Simulation summary

Compound; Space group; Theory; Remark; Result
ZnInAlSeS3; P1; PBEsol; -; "mean electronic relative permittivity 6.195; long-wavelength refractive index (mean over directions) 2.489"
SrCaYAgSe4; No. 10; PBEsol; doubtful; "mean electronic relative permittivity 7.308; long-wavelength refractive index (mean over directions) 2.703"
InGa2AlAs4; No. 111; r2SCAN; doubtful; "mean electronic relative permittivity 10.89; long-wavelength refractive index (mean over directions) 3.300"
Ca3La3AsP2S3; No. 8; PBEsol; doubtful; "mean electronic relative permittivity 9.698; long-wavelength refractive index (mean over directions) 3.114"
KBiSSe; No. 160; r2SCAN; -; "mean electronic relative permittivity 7.533; long-wavelength refractive index (mean over directions) 2.745"
Ga2SeTe2; Imm2; PBEsol; doubtful; "mean electronic relative permittivity 10.39; mean lattice thermal conductivity at 300 K 3.307 W/(m K); mean lattice thermal conductivity at 300 K with a single isotope of each element 3.366 W/(m K); long-wavelength refractive index (mean over directions) 3.223"
SrAl2C2; P-3m1; PBEsol; doubtful; "mean electronic relative permittivity 10.35; long-wavelength refractive index (mean over directions) 3.217"
TlTaF6; No. 225; PBEsol; -; "mean electronic relative permittivity 1.996; long-wavelength refractive index (mean over directions) 1.413; birefringence (extraordinary less ordinary index) 0.000"